DFT results

compound & system & functional & remark & common logarithm of the reaction probability per surface collision from the gas phase at 300 °C, layer blocking not included \\
\hline
elementary step BH₃* → BH₂* + H* on Br-covered Mo(321) with 7.2 preadsorbed Br atoms per nm² & A = 1.11 nm² & harmonic transition-state theory on rev-vdW-DF2 & this method missed its lab check on clean surfaces' barriers; any barrier to entering the layer is left out & 0.0 \\
dissociation of adsorbed N₂H₄ to adsorbed NH₂NH and H on Ir(111) with 1.9 preadsorbed acetylacetonate ligands per nm² & 1.61 nm² cell, acac: acetylacetonate & harmonic transition-state theory on RPBE//rev-vdW-DF2 & any barrier to entering the layer is left out & -6.2 \\